## Au2Ti4N3 [#164]
r2SCAN results
ΔE_f: -1.43 eV/atom

## Co4Cr5O19 [#2]
r2SCAN+U+rVV10 results
highest magnetic moment on any atom: 2.51 μ_B
saturation magnetic polarisation J_s: 0.00 T
energy change from FM to the most stable non-FM ordering: -8 meV per magnetic atom

## Gd2RhAg [#123], (103)-oriented surface
r2SCAN results
surface energy: 1.03 J/m^2

## Pd6B [#15]
r2SCAN+rVV10 results
crystallographic density D_x: 11.14 g/cc
ΔE vs. competing phases: -5 meV atom⁻¹
E_coh: 4.91 eV/atom
DOS at E_F: 0.57 per eV per atom

## AlSbO4 [P-421m], (110) surface
r2SCAN results
E_vac − E_VBM: 7.95 eV

## Ru3Pt [#166], non-spin-polarized
r2SCAN results
shear modulus: 144 GPa
E-modulus: 374 GPa

## MoO3 [#62]
r2SCAN+U results
crystallographic density D_x: 4.24 g/cc
ΔE vs. competing phases: 53 meV atom⁻¹
expt.: MoO3 (orthorhombic, Pnma): density = 4.69 g/cm³

## TaRu3 [#221]
r2SCAN results
E_surf for the lowest-energy termination of the most easily formed face: 2.49 J/m^2
Φ (lowest-energy face, lowest-energy termination): 4.71 eV

## Ga9Ge2BiAs6 [#44], (010)-oriented surface
r2SCAN results
r2SCAN-calculated energy of nondissociative adsorption of H2O: -0.77 eV

## KNa3B3C21 [Cm]
r2SCAN results
incompressibility: 125 GPa

## Ba3MgCdSb2Te2 [#160]
G0W0 with spin-orbit coupling results
calculated band gap E_g: 1.31 eV

## Cs8Pb7SnO12 [#1], gap: G0W0
the Bethe-Salpeter equation (on r2SCAN's bands) results
Bethe-Salpeter binding energy E_b of the first singlet exciton: 0.896 eV
energy of the first non-dark singlet exciton relative to the lowest singlet: 0.000 meV
energy of the lowest singlet exciton relative to the lowest triplet: 437.2 meV

## KSr2Si3ON5 [P21/c]
HSE06 results
calculated band gap E_g: 3.76 eV

## Ti2TcAl [#51]
r2SCAN results
net magnetization: 0.00 μ_B/atom

## MgCdIn2As2Te2 [#31]
r2SCAN results
crystallographic density D_x: 5.12 g/cc
ΔE vs. competing phases: 31 meV atom⁻¹
E_coh: 2.80 eV/atom

## LiWSbO6 [P-421m]
r2SCAN results
shear modulus: 72 GPa
E-modulus: 181 GPa